At the r2SCAN level, a neutral V vacancy (next to 5 Ru and 9 V) in V2Ru (space group P-3m1) (36-atom cell, V-rich) shows an E_form of 3.18 eV.
At the PBEsol level, Ta substituting for Sr (17-fold site) in Sr3Zn11 (space group Immm) (11.1% Ta) shows an electronic density of states near the Fermi level (within about 0.4 eV) of 0.419 states/eV per atom.